Relaxed structures from a DFT study of an adlayer of EtCp on Mo(110)

They can include metastable forms and reference structures, such as a clean host or a free molecule. Learned potentials proposed many of the starting structures, and made any amorphous part.

A slab (Mo100), relaxed in rev-vdW-DF2 with the first 50 atoms held:
100
Lattice="13.6343 0 0 -4.5448 12.8545 0 0 0 27.5" pbc="T T F"
Mo 0 0 6
Mo 2.727 0 6
Mo 5.454 0 6
Mo 8.181 0 6
Mo 10.907 0 6
Mo -0.909 2.571 6
Mo 1.818 2.571 6
Mo 4.545 2.571 6
Mo 7.272 2.571 6
Mo 9.998 2.571 6
Mo -1.818 5.142 6
Mo 0.909 5.142 6
Mo 3.636 5.142 6
Mo 6.363 5.142 6
Mo 9.089 5.142 6
Mo -2.727 7.713 6
Mo 0 7.713 6
Mo 2.727 7.713 6
Mo 5.454 7.713 6
Mo 8.181 7.713 6
Mo -3.636 10.284 6
Mo -0.909 10.284 6
Mo 1.818 10.284 6
Mo 4.545 10.284 6
Mo 7.272 10.284 6
Mo 0.909 1.286 8.226
Mo 3.636 1.286 8.226
Mo 6.363 1.286 8.226
Mo 9.089 1.286 8.226
Mo 11.816 1.286 8.226
Mo 0 3.856 8.226
Mo 2.727 3.856 8.226
Mo 5.454 3.856 8.226
Mo 8.181 3.856 8.226
Mo 10.907 3.856 8.226
Mo -0.909 6.427 8.226
Mo 1.818 6.427 8.226
Mo 4.545 6.427 8.226
Mo 7.272 6.427 8.226
Mo 9.999 6.427 8.226
Mo -1.818 8.998 8.226
Mo 0.909 8.998 8.226
Mo 3.636 8.998 8.226
Mo 6.363 8.998 8.226
Mo 9.089 8.998 8.226
Mo -2.727 11.569 8.226
Mo 0 11.569 8.226
Mo 2.727 11.569 8.226
Mo 5.454 11.569 8.226
Mo 8.181 11.569 8.226
Mo 0.001 0 10.458
Mo 2.727 0 10.458
Mo 5.454 -0.001 10.457
Mo 8.181 0 10.457
Mo 10.907 0.001 10.458
Mo -0.91 2.571 10.457
Mo 1.818 2.571 10.458
Mo 4.545 2.571 10.458
Mo 7.272 2.571 10.458
Mo 9.998 2.571 10.458
Mo -1.818 5.141 10.457
Mo 0.909 5.142 10.457
Mo 3.635 5.142 10.458
Mo 6.362 5.142 10.458
Mo 9.09 5.141 10.457
Mo -2.726 7.713 10.457
Mo 0 7.713 10.457
Mo 2.727 7.713 10.457
Mo 5.454 7.713 10.458
Mo 8.181 7.712 10.458
Mo -3.635 10.283 10.458
Mo -0.909 10.284 10.457
Mo 1.818 10.284 10.457
Mo 4.544 10.283 10.457
Mo 7.271 10.284 10.458
Mo 0.91 1.284 12.592
Mo 3.635 1.286 12.593
Mo 6.362 1.286 12.593
Mo 9.089 1.285 12.594
Mo 11.816 1.286 12.592
Mo -0.001 3.856 12.592
Mo 2.727 3.856 12.593
Mo 5.454 3.857 12.592
Mo 8.181 3.857 12.592
Mo 10.907 3.856 12.594
Mo -0.909 6.427 12.593
Mo 1.819 6.426 12.594
Mo 4.544 6.427 12.594
Mo 7.27 6.428 12.592
Mo 9.998 6.427 12.592
Mo -1.819 8.999 12.594
Mo 0.908 8.998 12.593
Mo 3.636 8.998 12.593
Mo 6.363 8.998 12.593
Mo 9.089 8.998 12.593
Mo -2.727 11.568 12.594
Mo -0.001 11.569 12.593
Mo 2.727 11.569 12.592
Mo 5.454 11.568 12.593
Mo 8.181 11.569 12.593
